First-principles data

1. monoclinic AuAlSn (C2/m): r2SCAN meta-GGA 5d-projected electron count per Au site in the occupied bands 9.5, DOS-weighted average of E − E_F over occupied Au 5d states -5.70 eV, 3p-projected electron count per Al site in the occupied bands 2.2, DOS-weighted average of E − E_F over occupied Al 3p states -4.42 eV, 5s-projected electron count per Sn site in the occupied bands 1.6, DOS-weighted average of E − E_F over occupied Sn 5s states -6.71 eV
2. monoclinic Ca2ScNbO6 (C2/m): r²SCAN shifted to the HSE06 gap absorption threshold for vertical transitions at α = 1 μm⁻¹ 5.03 eV, calculated optical absorption onset relative to E_g 0.35 eV, absorption threshold for vertical transitions at α = 10 μm⁻¹ 5.17 eV, α_dir(589 nm) 0.00 per μm, theoretical maximum power conversion efficiency of a 0.5 μm thick solar cell from direct absorption 0.0 %
3. tetragonal Hf4NiZn3 (P4/mmm): r2SCAN meta-GGA formation enthalpy -0.26 eV/atom
4. LiTl2IrO6 (C2/m): HSE06 hybrid DFT largest sphere-integrated Ir moment magnitude 0.90 Bohr magnetons, largest sphere-integrated O moment magnitude 0.14 Bohr magnetons